Relaxed structures from a DFT study of a free-standing (101) film of 6 cation layers cut from rutile (P42/mnm) TiO2; 2×1 cell, with 7 H2O taken up on each face per 50 Å² cell

They can include metastable forms, forms that only their symmetry keeps from distorting, and reference structures, such as a clean host or a free molecule. Many lattices were held, and may come from another functional. Learned potentials proposed many of the starting structures, and made any amorphous part.

A film (28 H, 62 O and 24 Ti atoms), relaxed in r2SCAN+rVV10:
114
Lattice="9.1678 0 0 0 5.4515 0 0 0 35.7" pbc="T T F"
H 2.406 0.581 6.986
H 1.244 1.526 7.405
H 8.291 1.382 7.505
O 8.727 2.259 7.548
H 7.999 4.208 7.55
O 2.075 1.107 7.719
O 7.75 5.129 7.728
H 9.004 2.348 8.476
H 7.184 5.112 8.515
H 1.584 0.249 9.123
H 5.799 1.805 9.495
H 5.58 4.453 9.615
H 1.903 2.439 9.846
H 1.057 3.773 9.762
O 5.656 2.651 9.949
O 0.988 2.762 9.878
O 5.855 5.334 9.938
O 1.232 5.295 9.954
H 4.343 0.509 10.383
H 8.992 0.475 10.384
H 7.15 3.177 10.431
O 3.635 1.034 10.847
O 8.282 0.998 10.876
O 7.849 3.712 10.903
O 3.311 3.81 10.949
Ti 4.568 2.644 11.521
Ti 2.284 5.179 11.577
Ti 6.821 5.294 11.612
Ti 9.164 2.504 11.789
O 1.439 1.394 12.365
O 6.023 1.362 12.377
O 0.898 4.102 12.381
O 5.543 4.084 12.404
O 3.738 2.562 13.359
O 8.305 2.572 13.399
O 3.208 5.292 13.363
O 7.787 5.303 13.372
Ti 2.373 1.379 14.066
Ti 6.831 1.366 14.124
Ti 4.591 4.087 14.134
Ti 9.163 4.211 14.161
O 5.496 0.235 14.871
O 0.918 0.251 14.87
O 1.43 2.971 14.859
O 6.005 2.96 14.881
O 3.21 1.449 15.838
O 7.79 1.447 15.85
O 3.716 4.174 15.846
O 8.3 4.182 15.854
Ti 2.274 3.001 16.527
Ti 0.015 0.308 16.627
Ti 4.592 0.295 16.623
Ti 6.898 2.973 16.615
O 1.423 4.563 17.35
O 0.917 1.842 17.352
O 5.501 1.831 17.354
O 6.002 4.56 17.355
O 3.712 0.323 18.33
O 8.297 0.328 18.331
O 3.211 3.046 18.326
O 7.792 3.054 18.33
Ti 2.317 4.56 19.047
Ti 0.027 1.891 19.111
Ti 4.562 1.901 19.116
Ti 6.872 4.614 19.06
O 1.425 0.706 19.828
O 6.009 0.714 19.836
O 0.913 3.44 19.831
O 5.502 3.437 19.841
O 3.724 1.913 20.819
O 8.295 1.928 20.804
O 3.211 4.633 20.808
O 7.787 4.654 20.811
Ti 2.312 0.682 21.514
Ti 6.87 0.789 21.555
Ti 4.665 3.491 21.609
Ti 9.131 3.539 21.561
O 1.43 2.314 22.281
O 6.029 2.324 22.326
O 0.913 5.036 22.309
O 5.499 5.043 22.316
O 3.19 0.784 23.298
O 7.835 0.803 23.276
O 3.727 3.494 23.314
O 8.314 3.527 23.307
Ti 2.286 2.383 23.889
Ti 9.117 5.043 24.071
Ti 4.576 5.153 24.105
Ti 6.864 2.238 24.162
O 5.6 1.077 24.73
O 0.973 1.176 24.78
O 1.406 3.889 24.807
O 5.927 3.852 24.831
H 0.275 1.71 25.254
H 2.118 4.411 25.298
H 6.634 4.377 25.295
O 7.945 2.235 25.738
O 3.523 5.045 25.725
O 8.147 5.003 25.744
O 3.285 2.127 25.801
H 4.202 2.445 25.819
H 3.352 1.115 25.913
H 7.876 0.431 26.071
H 8.089 3.082 26.188
H 3.863 4.642 26.564
H 2.136 2.505 27.21
H 0.308 5.191 27.16
O 0.881 5.169 27.942
O 4.332 3.824 27.986
H 1.125 0.637 28.129
O 1.851 2.587 28.137
H 1.405 3.459 28.177
H 3.51 3.376 28.282
H 4.605 4.389 28.714

A film (28 H, 62 O and 24 Ti atoms), relaxed in r2SCAN+rVV10:
114
Lattice="9.1678 0 0 0 5.4515 0 0 0 35.7" pbc="T T F"
H 2.407 0.589 7.006
H 1.236 1.524 7.423
H 8.282 1.377 7.515
O 8.718 2.253 7.559
H 7.991 4.203 7.559
O 2.067 1.107 7.74
O 7.741 5.124 7.738
H 8.992 2.342 8.488
H 7.175 5.105 8.525
H 1.574 0.239 9.137
H 5.79 1.792 9.507
H 5.572 4.441 9.626
H 1.047 3.761 9.774
H 1.892 2.426 9.854
O 0.978 2.75 9.89
O 5.846 5.322 9.948
O 5.645 2.638 9.959
O 1.222 5.281 9.966
H 4.334 0.496 10.396
H 8.983 0.462 10.396
H 7.142 3.165 10.442
O 3.627 1.02 10.859
O 8.273 0.986 10.887
O 7.84 3.699 10.914
O 3.302 3.797 10.96
Ti 4.558 2.631 11.532
Ti 2.275 5.166 11.589
Ti 6.812 5.282 11.623
Ti 9.155 2.491 11.801
O 1.429 1.381 12.376
O 6.014 1.35 12.388
O 0.889 4.089 12.393
O 5.534 4.072 12.415
O 3.729 2.55 13.37
O 8.296 2.559 13.41
O 3.199 5.28 13.374
O 7.778 5.29 13.383
Ti 2.364 1.369 14.078
Ti 6.823 1.353 14.135
Ti 4.582 4.076 14.144
Ti 9.155 4.199 14.172
O 0.909 0.239 14.88
O 5.486 0.223 14.882
O 5.997 2.948 14.891
O 1.422 2.959 14.87
O 3.201 1.437 15.85
O 7.781 1.434 15.861
O 3.708 4.161 15.857
O 8.291 4.17 15.866
Ti 2.265 2.99 16.54
Ti 0.007 0.296 16.638
Ti 4.582 0.283 16.634
Ti 6.889 2.962 16.624
O 0.908 1.83 17.363
O 5.493 1.819 17.364
O 5.994 4.548 17.366
O 1.416 4.552 17.36
O 3.704 0.311 18.341
O 8.288 0.316 18.342
O 3.202 3.034 18.337
O 7.783 3.042 18.341
Ti 0.017 1.883 19.122
Ti 4.557 1.891 19.124
Ti 2.31 4.55 19.058
Ti 6.865 4.604 19.069
O 1.416 0.696 19.838
O 6.001 0.704 19.847
O 0.905 3.43 19.841
O 5.494 3.427 19.851
O 3.716 1.903 20.829
O 8.287 1.918 20.815
O 3.202 4.623 20.819
O 7.778 4.643 20.822
Ti 2.302 0.674 21.523
Ti 6.862 0.779 21.566
Ti 4.655 3.479 21.618
Ti 9.122 3.53 21.573
O 1.422 2.304 22.291
O 6.021 2.315 22.335
O 0.904 5.027 22.32
O 5.49 5.034 22.325
O 3.181 0.774 23.308
O 7.826 0.793 23.288
O 3.719 3.484 23.324
O 8.306 3.517 23.318
Ti 2.279 2.374 23.899
Ti 9.11 5.035 24.082
Ti 4.569 5.146 24.112
Ti 6.855 2.23 24.172
O 5.591 1.069 24.74
O 0.963 1.167 24.789
O 5.92 3.845 24.839
O 1.399 3.88 24.817
H 0.266 1.702 25.262
H 2.111 4.402 25.308
H 6.628 4.37 25.303
O 7.936 2.227 25.748
O 3.516 5.034 25.735
O 3.271 2.113 25.81
H 4.186 2.436 25.843
O 8.139 4.994 25.755
H 3.34 1.102 25.925
H 7.867 0.423 26.081
H 8.08 3.074 26.198
H 3.869 4.626 26.566
H 2.127 2.515 27.217
H 0.305 5.203 27.177
O 4.364 3.763 27.961
O 0.87 5.184 27.964
H 1.121 0.652 28.144
O 1.853 2.604 28.146
H 1.413 3.479 28.189
H 3.534 3.343 28.278
H 4.7 4.285 28.694

A film (28 H, 62 O and 24 Ti atoms), relaxed in r2SCAN+rVV10:
114
Lattice="9.1678 0 0 0 5.4515 0 0 0 35.3" pbc="T T F"
H 7.453 5.382 6.992
H 3.15 2.029 7.07
O 6.9 0.688 7.223
H 7.498 2.353 7.464
O 7.897 3.202 7.764
H 6.459 0.382 8.045
O 3.087 1.735 7.982
H 8.795 2.937 8.027
H 3.934 1.995 8.402
H 1.839 0.309 8.822
H 1.779 2.399 9.071
H 6.199 2.169 9.284
H 1.1 3.802 9.306
H 5.598 4.327 9.3
O 5.375 2.654 9.415
O 0.936 2.805 9.365
H 7.757 3.598 9.487
O 1.298 5.34 9.51
O 5.813 5.261 9.559
H 8.94 0.529 9.908
H 4.399 0.43 10.067
O 8.246 1.025 10.42
O 3.678 0.936 10.549
O 7.885 3.764 10.453
O 3.262 3.745 10.575
Ti 4.532 2.602 11.134
Ti 2.282 5.148 11.201
Ti 6.798 5.252 11.195
Ti 9.165 2.487 11.345
O 1.424 1.395 11.946
O 6.034 1.378 11.924
O 0.892 4.097 11.975
O 5.525 4.08 12.011
O 8.279 2.58 12.931
O 7.775 5.303 12.95
O 3.729 2.545 12.978
O 3.171 5.272 12.988
Ti 2.346 1.386 13.668
Ti 6.807 1.374 13.689
Ti 4.573 4.093 13.723
Ti 9.145 4.211 13.733
O 5.478 0.242 14.446
O 1.405 2.963 14.449
O 0.893 0.245 14.452
O 5.997 2.959 14.464
O 3.185 1.442 15.433
O 7.779 1.447 15.414
O 3.707 4.167 15.446
O 8.283 4.178 15.435
Ti 2.258 3.002 16.121
Ti 4.576 0.291 16.212
Ti 9.16 0.302 16.209
Ti 6.887 2.966 16.193
O 0.896 1.839 16.937
O 5.488 1.829 16.938
O 1.406 4.563 16.935
O 5.99 4.559 16.935
O 3.698 0.319 17.916
O 8.276 0.328 17.912
O 3.19 3.041 17.914
O 7.776 3.053 17.914
Ti 2.3 4.561 18.636
Ti 6.854 4.612 18.639
Ti 0.01 1.892 18.692
Ti 4.549 1.902 18.701
O 1.407 0.705 19.412
O 5.992 0.713 19.421
O 0.895 3.439 19.416
O 5.484 3.437 19.424
O 3.708 1.912 20.403
O 8.278 1.927 20.389
O 3.192 4.632 20.393
O 7.77 4.653 20.394
Ti 2.293 0.683 21.1
Ti 6.856 0.788 21.138
Ti 9.112 3.539 21.146
Ti 4.647 3.489 21.195
O 1.412 2.313 21.866
O 6.012 2.323 21.909
O 0.895 5.035 21.894
O 5.481 5.042 21.901
O 3.172 0.784 22.882
O 7.817 0.803 22.863
O 3.709 3.493 22.899
O 8.295 3.527 22.892
Ti 2.267 2.383 23.474
Ti 6.846 2.239 23.745
Ti 9.1 5.042 23.658
Ti 4.56 5.154 23.687
O 5.58 1.079 24.313
O 0.954 1.176 24.365
O 1.389 3.889 24.391
O 5.908 3.852 24.419
H 0.257 1.71 24.839
H 2.103 4.413 24.879
H 6.615 4.377 24.883
O 7.925 2.234 25.322
O 3.502 5.045 25.307
O 8.13 5.002 25.33
O 3.265 2.127 25.389
H 4.182 2.445 25.404
H 3.333 1.114 25.497
H 7.859 0.432 25.656
H 8.063 3.08 25.777
H 3.835 4.643 26.149
H 2.106 2.493 26.804
H 0.278 5.181 26.768
O 4.287 3.847 27.588
O 0.842 5.157 27.556
H 1.095 0.625 27.738
O 1.824 2.571 27.731
H 1.371 3.439 27.777
H 3.469 3.383 27.872
H 4.518 4.439 28.308
